DFT results

rVV10 gives Sr₄Pd₄Au₄As₄BiSb₃ in I4mm (remark: doubtful: it includes the strain energy of another functional's geometry) an energy of mixing ΔE_mix (reference states: SrPdAuAsSb and SrPdAuAsBi, both in space group P4/nmm) of -1.946 meV atom⁻¹.